[optB86b-vdW on r²SCAN geometries] hafnium nitride (HfN) (No. 225), vacancy-assisted Ti migration, on Hf's site, paired with a vacancy of Hf, rich limits set by the pure elements or spontaneous vacancies, ignoring other compounds (remark: the same calculation in r2SCAN missed its lab check; diffusion in real samples may be far faster): diffusion activation energy at the equilibrium vacancy concentration under Hf-rich conditions = 5.84 eV, diffusion activation energy at the equilibrium vacancy concentration under N-rich conditions = 4.18 eV
[r²SCAN+rVV10//rev-vdW-DF2] reaction of adsorbed H2O with adsorbed Cl to form adsorbed HCl and adsorbed OH on the Si-terminated (10-12) facet of TaSi2 (remark: not checked against measurements): ΔE of reaction with adsorbates at infinite separation = 0.48 eV
[one-shot HSE06 on r²SCAN+rVV10 orbitals and geometries] a free-standing (111) film of 5 cation layers cut from cubic (fluorite, Fm-3m) CeO2, with 5 H2O taken up on each face per 51 Å² cell (remark: not checked against measurements; some molecules are loosely bound and turn easily; sensitive to the arrangement of H): ΔIP vs. bare film (bulk VBM reference, mean of both surfaces) = -0.38 eV
[r²SCAN molecular dynamics] aluminum oxide (Al2O3), O primary knock-on atom (PKA), corundum structure, bonded to 4 Al, 190-atom cell at 0 K, kicked along [-0.77 -0.23 1 0.05], 53° from pointing at a bonded neighbour, on a line that passes 0.6 Å from the O atom 2.5 Å ahead (remark: this method missed its lab check in oxides): threshold displacement energy for any permanent damage = 23.7 eV, minimum recoil energy to create a vacancy–interstitial pair of either the recoiling atom or another atom = 23.7 eV